First-principles data

α-quartz SiO2, P–P defect pair (P_Si–P_Si), charge +1, spin 1/2, about C1 symmetry, nucleus: O with 1 P at 1.55 Å and 1 Si at 1.67 Å, 4.24 Å from the atom with the most spin by HSE06 (remark: this charge is never the stable one) -> isotropic part of the ¹⁷O hyperfine tensor -5.83 MHz, axial component of the ¹⁷O hyperfine tensor, (A∥ − A_iso)/2 -3.03 MHz, quadrupolar coupling constant χ of oxygen-17 -6.94 MHz, η_EFG 0.29, Voronoi atomic spin population ρ 0.016 electrons, site-projected net spin of s character (PAW sphere) 0.001 electrons
monoclinic HfO2 (P2_1/c, #14), Li dopant on a Hf site, charge -2, spin 1/2, about C1 symmetry, nucleus: O with 3 Hf at 2.04 to 2.18 Å, 2.73 Å from the atom with the most spin by HSE06 (remark: this charge is never the stable one) -> isotropic part of the ¹⁷O hyperfine tensor -9.44 MHz, axial component of the ¹⁷O hyperfine tensor, (A∥ − A_iso)/2 -6.75 MHz, quadrupolar coupling constant χ of oxygen-17 1.25 MHz, η_EFG 0.83, Voronoi atomic spin population ρ 0.037 electrons, site-projected net spin of s character (PAW sphere) 0.001 electrons
rutile TiO2 (P42/mnm), Ga on Ti's site, charge 0, spin 1/2, about C1 symmetry, nucleus: O with 1 Ga at 2.04 Å and 2 Ti at 2.14 Å, with the most spin by DD-PBE0 on HSE06 geometries -> isotropic part of the ¹⁷O hyperfine tensor -41.4 MHz, axial component of the ¹⁷O hyperfine tensor, (A∥ − A_iso)/2 -122 MHz, quadrupolar coupling constant χ of oxygen-17 -12.7 MHz, Voronoi atomic spin population ρ 0.820 electrons
InGaZnO4 (P2/m), N on O's site next to a vacancy of Zn, Ga and Zn ordered in rows, charge -2, spin 1/2, on the O site with 2 Ga and 2 Zn at a mean 2.03 Å, about Cs symmetry, nucleus: O with 2 Ga at 1.81 to 1.97 Å and 1 Zn at 1.91 Å, 2.84 Å from the atom with the most spin, mean of 2 alike by PBEsol on HSE06 geometries -> isotropic part of the ¹⁷O hyperfine tensor -9.70 MHz, axial component of the ¹⁷O hyperfine tensor, (A∥ − A_iso)/2 -5.03 MHz, quadrupolar coupling constant χ of oxygen-17 4.24 MHz, Voronoi atomic spin population ρ 0.030 electrons
wurtzite ZnO, F–vacancy defect pair (F_O–Vac_Zn), charge +1, spin 1, about Cs symmetry, nucleus: O with 4 Zn at 1.95 to 1.98 Å, 3.03 Å from the atom with the most spin, mean of 2 alike by r²SCAN on HSE06 geometries (remark: in a test radical the isotropic part was over 25% off the all-electron value) -> isotropic part of the ¹⁷O hyperfine tensor -1.90 MHz, axial component of the ¹⁷O hyperfine tensor, (A∥ − A_iso)/2 -3.34 MHz
monoclinic ZrO2 (P2_1/c, #14), Fe dopant on a Zr site, charge +1, spin 5/2, about C1 symmetry, nucleus: O with 1 Fe at 1.87 Å and 2 Zr at 2.11 Å, 1.87 Å from the atom with the most spin by HSE06 -> isotropic part of the ¹⁷O hyperfine tensor -2.95 MHz, axial component of the ¹⁷O hyperfine tensor, (A∥ − A_iso)/2 3.63 MHz, quadrupolar coupling constant χ of oxygen-17 -5.47 MHz, η_EFG 0.12, Voronoi atomic spin population ρ -0.013 electrons, site-projected net spin of s character (PAW sphere) 0.001 electrons
rutile SnO2 (P4_2/mnm, #136), Sn vacancy defect, charge -2, spin 1, about Ci symmetry, nucleus: O with 3 Sn at 2.07 to 2.08 Å, 2.63 Å from the atom with the most spin, mean of 2 alike by r²SCAN on HSE06 geometries (remark: this charge is never the stable one; in a test radical the isotropic part was over 25% off the all-electron value) -> isotropic part of the ¹⁷O hyperfine tensor -7.59 MHz, axial component of the ¹⁷O hyperfine tensor, (A∥ − A_iso)/2 -7.09 MHz
ordered Hf0.5Zr0.5O2 (Pc, #7), Al dopant on a Zr site, polar orthorhombic phase, Hf and Zr in alternate (001) planes, charge +1, spin 1, about C1 symmetry, nucleus: O with 1 Al at 1.95 Å, 1 Zr at 2.05 Å and 1 Hf at 2.19 Å, 2.4 Å from the atom with the most spin by DD-PBE0 on HSE06 geometries (remark: a lower, rearranged state exists) -> isotropic part of the ¹⁷O hyperfine tensor -15.7 MHz, axial component of the ¹⁷O hyperfine tensor, (A∥ − A_iso)/2 -10.7 MHz, quadrupolar coupling constant χ of oxygen-17 -1.90 MHz, Voronoi atomic spin population ρ 0.170 electrons
4H-SiC (P6_3mc, #186), O dopant on a C site, 4H polytype, charge +1, spin 1/2, on the hexagonal site of C, about Cs symmetry, nucleus: O with 3 Si at 1.83 to 1.85 Å, part of the defect, 2.6 Å from the atom with the most spin by PBEsol on HSE06 geometries -> isotropic part of the ¹⁷O hyperfine tensor -199 MHz, axial component of the ¹⁷O hyperfine tensor, (A∥ − A_iso)/2 -6.85 MHz, quadrupolar coupling constant χ of oxygen-17 5.39 MHz, Voronoi atomic spin population ρ 0.098 electrons
corundum (Al2O3), O–O defect pair (O_i–O_i), charge +1, spin 1/2, about C1 symmetry, nucleus: O with 1 O at 1.33 Å and 1 Al at 1.77 Å, part of the defect and with the most spin by PBEsol on HSE06 geometries -> isotropic part of the ¹⁷O hyperfine tensor -20.6 MHz, axial component of the ¹⁷O hyperfine tensor, (A∥ − A_iso)/2 -82.5 MHz, quadrupolar coupling constant χ of oxygen-17 13.0 MHz, Voronoi atomic spin population ρ 0.448 electrons
MgO (Fm-3m), P on O's site, charge +2, spin 1/2, about C2 symmetry, nucleus: O with 1 P at 1.74 Å and 4 Mg at 2.07 to 2.26 Å, 1.74 Å from the atom with the most spin by PBEsol on HSE06 geometries (remark: this charge is never the stable one) -> isotropic part of the ¹⁷O hyperfine tensor -0.49 MHz, axial component of the ¹⁷O hyperfine tensor, (A∥ − A_iso)/2 -7.02 MHz, quadrupolar coupling constant χ of oxygen-17 -8.23 MHz, Voronoi atomic spin population ρ 0.040 electrons
beta-Ga2O3, Si–O defect pair (Si_Ga–O_i), charge 0, spin 1/2, on the Ga site with 4 O at a mean 1.84 Å, about C1 symmetry, nucleus: O with 3 Ga at 1.84 to 1.93 Å, 2.18 Å from the atom with the most spin by PBEsol on HSE06 geometries (remark: this charge is never the stable one) -> isotropic part of the ¹⁷O hyperfine tensor -30.3 MHz, axial component of the ¹⁷O hyperfine tensor, (A∥ − A_iso)/2 -23.8 MHz, quadrupolar coupling constant χ of oxygen-17 4.19 MHz, Voronoi atomic spin population ρ 0.141 electrons
bixbyite In2O3 (Ia-3, #206), O self-interstitial, charge -1, spin 1/2, about C1 symmetry, nucleus: O with 4 In at 2.10 to 2.42 Å and 1 O at 2.23 Å, 2.23 Å from the atom with the most spin by r²SCAN on HSE06 geometries (remark: this charge is never the stable one; in a test radical the isotropic part was over 25% off the all-electron value) -> isotropic part of the ¹⁷O hyperfine tensor -79.1 MHz, axial component of the ¹⁷O hyperfine tensor, (A∥ − A_iso)/2 -44.4 MHz
HfSiO4 (I41/amd), N on O's site, charge +3, spin 1, about C1 symmetry, nucleus: O with 1 Si at 1.63 Å and 2 Hf at 2.15 to 2.22 Å, 2.92 Å from the atom with the most spin by PBEsol on HSE06 geometries (remark: this charge is never the stable one; a lower, rearranged state exists) -> isotropic part of the ¹⁷O hyperfine tensor -2.07 MHz, axial component of the ¹⁷O hyperfine tensor, (A∥ − A_iso)/2 -1.76 MHz, quadrupolar coupling constant χ of oxygen-17 -2.28 MHz, Voronoi atomic spin population ρ 0.020 electrons
quartz-type GeO2, F dopant on an O site, charge 0, spin 1/2, about C1 symmetry, nucleus: O with 2 Ge at 1.75 Å, 3.33 Å from the atom with the most spin by PBEsol on HSE06 geometries (remark: this charge is never the stable one) -> isotropic part of the ¹⁷O hyperfine tensor -13.6 MHz, axial component of the ¹⁷O hyperfine tensor, (A∥ − A_iso)/2 -0.53 MHz, quadrupolar coupling constant χ of oxygen-17 -7.41 MHz, Voronoi atomic spin population ρ 0.012 electrons